InMe3 adsorbed on hydroxylated bixbyite In2O3(111), with 3.4 bridging OH per nm², coverage 0.56 per nm², reacted: split into InC2H6 (on O) and CH3 (on O), 1 In-C bond opened / r2SCAN+rVV10 (remark: not checked against measurements; electrons probably enter the slab's conduction band, so it's sensitive to the cell and method; other products may be lower) / reactive adsorption energy from the gas (negative if exothermic): -1.67 eV
rhodium silicide [Pnma, #62], aluminum at the silicon position / RPBE + defect scattering theory (remark: not checked against measurements; only the initial slope, as a whole at.% may add far less) / residual resistivity in the dilute limit (averaged over directions): 25.7 μΩ cm per at.%
fourth intermediate in the aqueous cleavage of the Si-N bond of Si(NH2)3-NHSi(CH3)3 (a cluster model of SiCN) by water (helped by H3PO4), 3 further explicit waters, etchant at 1 mol/L, associative path; at this point: adduct / B3LYP-D4/C-PCM / Si-N distance (bond to the leaving group): 1.758 Å
amorphous WO3 with 4.1 OH per nm² (a model of tungsten's native oxide), inhibitor layer of bis(dimethylamino)dimethylsilane (bound by SiMe2(NMe2)2 + 2 H* → SiC4H13N* + C2H7N), 1.46 nm² cell / r2SCAN+rVV10 (remark: this method missed its lab check on layers' densities and losses; one patch of a glass that a learned potential made; the first product reacted further) / saturation coverage (until sites run out or further molecules gain over 1.1 eV less than the first): 2.0 molecules per nm²
the first intermediate in the aqueous cleavage of the Si-O bond of SiF3-OAs(OH)2 (a cluster model of arsenic-doped oxide) by HF, 3 further explicit waters, etchant at 1 mol/L, associative path; at this point: adduct / B3LYP-D4/C-PCM / Si-O distance (bond to the leaving group): 1.655 Å
Ni(CH2CHCH2)2 + BH3 → NiH(CH2CHCH2) + BH2CH2CHCH2 (gas-phase ligand exchange) / ωB97X-D3(BJ) / Ni-C distance (reacting bond in the first reactant): 1.97 Å / Ni-C Mayer bond order (reacting bond in the first reactant): 1.75 / Hirshfeld charge on the Ni in the first reactant: 0.10 e / B-H distance (reacting bond in the second reactant): 1.20 Å / B-H Mayer bond order (reacting bond in the second reactant): 0.98 / Hirshfeld charge on the B in the second reactant: 0.18 e
aqueous-phase scission of the silicon–oxygen bond in Si(OH)3-OSiH3 (a molecular model for SiO2) by the HF2⁻ ion, 3 further explicit waters, etchant at 1 mol/L, associative path / LC-ωPBE-D3(BJ)/SMD//B3LYP-D4 (remark: this method missed its lab check; the change with temperature is unreliable) / log10 of the Eyring rate per bond in s⁻¹ (80 °C, 1 mol/L of etchant): 3.6
loss of one O atom from adsorbed CCHCHCO to the Rh(111) surface, leaving CCHCHC* and O* / RPBE//rev-vdW-DF2 (remark: not checked against measurements) / reaction energy (each species adsorbed separately): 0.10 eV